r2SCAN meta-GGA run on AgMg2InS4 (space group I-42m), neutral vacant sulfur site, S-rich limit finished: formation enthalpy = 3.01 eV
r2SCAN+rVV10 with HSE06 band edges run on PtOF2 (space group Pca21), fluorine-on-oxygen antisite, μi fixed by the host's decomposition phases finished: formation energy with the Fermi level at midgap = 1.10 eV
r2SCAN+rVV10 with HSE06 band edges run on K2Te3 (space group Pnma), Te vacancy, site 4c at 0.24 0.25 0.79, in the growth that favours it most (remark: further charges may be stable) finished: E_form at the VBM (q = 0) = 0.70 eV, E_form at the VBM (q = -1) = 1.81 eV, E_form at the VBM (q = -2) = 2.77 eV
r2SCAN+rVV10 with HSE06 band edges run on Sr3ScP3 (space group P21/c), P vacancy, site 4e at 0.38 0.08 0.66 finished: emission bandwidth at 300 K for electron capture by a center of charge +2 = 0.30 eV
r2SCAN with HSE06 band edges run on chalcopyrite GaAlAs2 (space group I-42d), Mg on Ga's site, in the growth that favours it most finished: formation energy with the Fermi level at midgap = 0.19 eV
r2SCAN meta-GGA run on HfZrO4 (space group Pc), Al on Hf's site next to F on O's site, an ordered alloy finished: Eb (> 0 is attractive) for Al_Hf⁰ + F_O⁺¹ → (Al_Hf-F_O)⁺¹ = 0.19 eV, Eb (> 0 is attractive) for Al_Hf⁻¹ + F_O⁺¹ → (Al_Hf-F_O)⁰ = 0.55 eV, Eb (> 0 is attractive) for Al_Hf⁻¹ + F_O⁰ → (Al_Hf-F_O)⁻¹ = 0.41 eV, Eb (> 0 is attractive) for Al_Hf⁻¹ + F_O⁻¹ → (Al_Hf-F_O)⁻² = 0.30 eV
r2SCAN with HSE06 band edges run on Mg2GeS4 (space group Pnma), germanium-on-magnesium antisite, 4a site at x = 0, y = 0, z = 0, growth conditions giving the lowest defect formation energy (remark: further charges may be stable) finished: E_form at the VBM (q = +2) = -1.76 eV, E_form at the VBM (q = +1) = -0.76 eV, E_form at the VBM (q = 0) = 0.61 eV
HSE06 hybrid DFT run on BeS1−xSex (x = 0.246) (space group F-43m), statistically disordered mixed crystal finished: theoretical Eg^SOC = 3.75 eV, theoretical band gap bowing parameter = 0.62 eV, bowing parameter b (with SOC) = 0.71 eV